With r²SCAN, we obtain for Ia-3 In₂O₃ containing 1.9×10²¹ La atoms/cm³ in place of 6.25% of the In atoms (periodic array of neutral dopants, site beside 6 O, at the undoped r2SCAN lattice, site symmetry 2) (remark: not checked against measurements; another form is close in energy, and other methods may prefer it) an average La nearest-neighbor distance of 2.361 Å, a length of the shortest bond to lanthanum of 2.291 Å, a longest La nearest-neighbor bond length of 2.420 Å, a displacement of the La atom from its ideal lattice site of 0.03 Å, a mean NN distance d_NN of the replaced atom (undoped host) of 2.189 Å and a ⟨Δa/a⟩ expected on full cell relaxation of 0.772 %.

With r²SCAN, we obtain for La-doped In₂O₃ (Ia-3, 9.5×10²⁰ cm⁻³, 3.12% of In sites substituted) (periodic array of neutral dopants, site beside 6 O, at the undoped r2SCAN lattice, site symmetry 2) (remark: not checked against measurements; another form is close in energy, and other methods may prefer it) an average La nearest-neighbor distance of 2.363 Å, a length of the shortest bond to lanthanum of 2.292 Å, a longest La nearest-neighbor bond length of 2.427 Å, a displacement of the La atom from its ideal lattice site of 0.04 Å, a mean NN distance d_NN of the replaced atom (undoped host) of 2.189 Å and a ⟨Δa/a⟩ expected on full cell relaxation of 0.386 %.